Simulation summary

compound	case	method	remark	result
a rearranged form of amorphous InGaZnO4 with OH, after adsorbing 5.2 HF per nm²	1.16 nm² cell	r²SCAN+rVV10	a rebuilt layer, which a real surface needn't reach; from a provisional projection; one patch of a glass that a learned potential made	average ICOHP of the F-Ga bonds for added F coordinated to 1 Ga -6.07 eV; ICOBI bond index of the F–Ga bonds, averaged over added F with Ga coordination number 1 0.54
rearranged form of fluorinated β-Ga2O3(010), with terminal F and bridging F, after replacing 2.9 O per nm² by 2 F each	lateral cell area of 1.37 nm²	r²SCAN+rVV10	a rebuilt layer, which a real surface needn't reach; from a provisional projection	average ICOHP of the F-Ga bonds for added F coordinated to 2 Ga -4.53 eV; ICOBI bond index of the F–Ga bonds, averaged over added F with Ga coordination number 2 0.39
GaAs(110) slab with 8.9 HF per nm² adsorbed on its originally bare surface	lateral cell area of 1.35 nm²	r²SCAN+rVV10	from a provisional projection	mean F-Ga ICOHP (added F bonded to 1 Ga and 1 H) -4.24 eV; mean F-Ga bond order ICOBI (added F bonded to 1 Ga and 1 H) 0.40; mean F-H ICOHP (added F bonded to 1 Ga and 1 H) -5.49 eV; mean F-H bond order ICOBI (added F bonded to 1 Ga and 1 H) 0.38